Simulation summary

Compound; Case; Method; Remark; Result
amorphous HfO2 with 6.7 OH per nm²; "reaction O-[C4H12NSi]* + Hf(OiPr)4 → O-Hf(OiPr)3* + [C4H12NSi]OiPr (Hf(OiPr)4 = tetraisopropoxohafnium) at a full inhibitor layer of bis(dimethylamino)dimethylsilane (bound by SiMe2(NMe2)2 + H* → SiC4H12N* + C2H7N; 1.7 per nm²), 1.19 nm² cell"; r2SCAN+rVV10; "not checked against measurements; one patch of a glass that a learned potential made"; "E_TS − E(separated reactants) 0.97 eV; ΔE_rxn (separated reactants → adsorbed products) -1.01 eV; reaction energy from the separated reactants to the separated products -0.25 eV"
TiN (100), bare; "reaction [C2H5O]* + Mo(cht)(CO)3 → [C2H5O]Mo(cht)(CO)2* + CO (Mo(cht)(CO)3 = tricarbonyl(cycloheptatriene)molybdenum) at a full inhibitor layer of ethanol (bound by EtOH → C2H5O* + ½ H2; 6.7 per nm²), supercell area of 1.78 nm²"; r2SCAN+rVV10; "not checked against measurements; from a constrained structure, not a true saddle"; E_TS − E(separated reactants) 4.17 eV
W (110), bare; "reaction Ta(NtBu)(NMe2)3 → C10H26N4Ta* + H* (by C-H scission; Ta(NtBu)(NMe2)3 = (tert-butylimido)tris(dimethylamido)tantalum) at a full inhibitor layer of aniline (bound by aniline → C6H6N* + ½ H2; 2.7 per nm²), supercell area of 1.48 nm²"; optB88-vdW//r2SCAN+rVV10; "not checked against measurements; an unconfirmed saddle; the inhibitors move aside, over an unknown barrier"; "E_TS − E(separated reactants) 0.12 eV; ΔE‡ (from the adsorbed state) 1.30 eV; shift of the transition-state energy by the inhibitor, inhibited less uninhibited surface, each at its best site 3.38 eV"
Ru (0001), bare; "reaction Ru(EtCp)2 → C14H17Ru* + H* (by C-H scission; Ru(EtCp)2 = bis(ethylcyclopentadienyl)ruthenium) at a full inhibitor layer of phenol (bound by phenol → C6H5O* + ½ H2; 2.5 per nm²), less one molecule per cell,, supercell area of 1.57 nm²"; r2SCAN+rVV10; "not checked against measurements; an unconfirmed saddle"; "E_TS − E(separated reactants) -0.22 eV; ΔE‡ (from the adsorbed state) 0.89 eV; shift of the transition-state energy by the inhibitor, inhibited less uninhibited surface, each at its best site 2.07 eV"